At the r2SCAN+rVV10 level, acetylacetone (enol) adsorbed on methylated amorphous SiO₂ as a model for SiOCH, with 2.8 Si–CH₃ nm⁻² and 1.4 OH nm⁻² (1.45 nm² periodic slab model) (remark: one patch of a glass that a learned potential made; the slab may have a lower form) shows a change in surface dipole moment per simulation cell upon adsorption (positive when its positive end faces outward) of 0.14 e Å, a ΔZPE for adsorption of 0.06 eV and an entropy change on adsorption (harmonic approximation, 250 °C, 1 bar) of -179 J/(mol K).

According to B2GP-PLYP-D3(BJ)//ωB97X-D3(BJ), the gas-phase dissociation SeCl(SMe) → SeCl + SMe (remark: not checked against measurements) has a D_0 of 2.40 eV.

According to HSE06-D3(BJ)//r2SCAN+rVV10, the reaction H2Se(g) → SeH* + H* (dissociative adsorption) at two neighbouring rebonded atoms at a step's foot (bare Si and bare Si) on otherwise H-covered Si(001)-2×1 with rebonded SB steps (4.73 nm² cell) (remark: r2SCAN+rVV10 missed its lab check on barriers) has a barrier height referenced to the adsorbed state of 0.06 eV, an apparent barrier referenced to separated reactants of -0.35 eV, an energy barrier of the reverse step of 2.72 eV and an overall energy barrier (largest rise from any state to a later one) of 0.06 eV.

At the PBE0-D3(BJ)//ωB97X-D3(BJ) level, the gas-phase dissociation HfCl3(NEt2) → HfCl3 + NEt2 (remark: not checked against measurements) shows a D_0 of 4.11 eV.

According to r2SCAN, oxygen-site bromine in monoclinic HfO₂ (charge state +1, at the O site coordinated by 3 Hf at 2.04–2.14 Å) (remark: such values missed their lab check) has an O 1s E_B(defective) − E_B(pristine) in the initial-state picture for an atom 2.6 Å from the defect centre of 0.11 eV, an initial-state ΔE_B(O 1s), defective minus perfect crystal, for a single atom 2.7 Å from the defect centre (lower signed value of 2 site types there) of -0.02 eV, an initial-state O 1s core-level shift (CLS, binding-energy scale) from pristine bulk for one atom in the shell 2.7 Å from the defect center, higher in value of the shell's 2 site classes of 0.24 eV, an O 1s E_B(defective) − E_B(pristine) in the initial-state picture for an atom 2.8 Å from the defect centre of 0.19 eV, an initial-state ΔE_B(O 1s), defective minus perfect crystal, for a single atom 2.9 Å from the defect centre (lower signed value of 2 site types there) of 0.14 eV and a mean O 1s BE shift vs. defect-free bulk in the initial-state approximation (2 atoms 2.9 Å from the defect centre, higher-valued of 2 groups at this distance) of 0.24 eV.

At the optB88-vdW//rev-vdW-DF2 level, Mo(NH)F₂* → Mo(NH)F* + F* on the Mo/N-terminated β-Mo₂N(001) surface (remark: this method puts whole depositions too far uphill) shows a surface reaction energy ΔE, each adsorbate in its own cell of -0.10 eV.

At the ωB97X-D3(BJ) level, gaseous Fe(CO)3(NMe3) (name: tricarbonyl(trimethylamine)iron) shows a charge on the Fe atom from Hirshfeld population analysis (HPA) of -0.01 e, a Hirshfeld charge on each CO ligand of -0.09 e, a Hirshfeld charge on the trimethylamine ligand of 0.28 e, a Fe Hirshfeld spin population of 1.97, a spin population per CO ligand (Hirshfeld) of -0.02 and a Hirshfeld spin population on the trimethylamine ligand of 0.09.

At the r2SCAN level, a nitrogen antisite on the gallium site in alpha-GaN (charge 0, C3v symmetry, local vibrational mode: the highest of 4 found about its light atoms) (remark: the structure may be metastable in r2SCAN; further local modes may be missing; may depend on the cell's size and k-points; may lie within the host's longitudinal optical band) shows an isotopic shift in harmonic frequency on replacing the defect's ¹⁴N with ¹⁵N of -6.7 1/cm.

At the r2SCAN level, off-center C on Al's site in Al3Y [P63/mmc] (remark: another form has nearly the same energy) shows a relaxation volume in a 288-site supercell of -5.8 Å3, a d_min(defect–Al) of 1.99 Å, an off-center displacement of the C defect atom of 1.43 Å and a Q_Bader(C), defect atom of -3.26 e.

At the optB88-vdW//r2SCAN+rVV10 level, the reaction [C4H10O3Si]H* + MoO2Cl2 → [C4H10O3Si]MoO2Cl* + HCl at a full inhibitor layer of butyltrihydroxysilane (bound by Si(nBu)(OH)3 + OH* → SiC4H11O3* + H2O; 3.6 per nm²) on amorphous Al2O3 with 7.2 OH per nm² (1.11 nm² cell) (remark: not checked against measurements; an unconfirmed saddle; one patch of a glass that a learned potential made; the slab has a lower form) shows a transition-state energy referenced to the reactants at infinite separation of 0.11 eV and a surface reaction barrier starting from the adsorbed state of 0.82 eV.

According to transition-state theory with Eckart tunneling on r2SCAN-D4//ωB97X-D3(BJ), the gas-phase ligand-exchange reaction PtCl₂(CO)₂ + Al(CH₃)₃ → Pt(CH₃)Cl(CO)₂ + Al(CH₃)₂Cl (remark: not checked against measurements; overstated, as the saddle lies below the reactants) has a log10 of the high-pressure-limit rate constant (cm³ molecule⁻¹ s⁻¹) at 100 °C of -14.9, a log10 of the high-pressure-limit rate constant (cm³ molecule⁻¹ s⁻¹) at 200 °C of -15.0, a log10 of the high-pressure-limit rate constant (cm³ molecule⁻¹ s⁻¹) at 300 °C of -15.0 and a log10 of the high-pressure-limit rate constant (cm³ molecule⁻¹ s⁻¹) at 400 °C of -14.9.

According to ωB97M-V/C-PCM//B3LYP-D4, H₃O⁺-assisted hydrolysis of Si(OSiH₃)₂(OCH₃)–OSiH₃ (a cluster mimicking SiO₂) at the Si–O bond in water (3 extra explicit H2O, [etchant] = 1 M, associative pathway) (remark: this method missed its lab check; probably too high, as the hydronium must stay beside the bond) has a ΔG_RC relative to isolated reactants (T = 25 °C) of 41.0 kJ/mol, a first transition-state Gibbs energy referenced to infinitely separated reactants (silicon–oxygen bond formation and 2 hydrogen transfers, 25 °C) of 92.1 kJ/mol, a relative free energy ΔG of the adduct IM1 at 25 °C (separated reactants taken as zero) of 84.7 kJ/mol, a Gibbs energy ΔG of the 2nd intermediate (addition complex) relative to the infinitely separated reactants at 25 °C of 81.9 kJ/mol, a Gibbs free energy of TS2 (Si–O bond cleavage) relative to the separated reactants at 25 °C of 84.6 kJ/mol and a G_rel of the product complex (25 °C, reference: infinitely separated reactants) of 52.8 kJ/mol.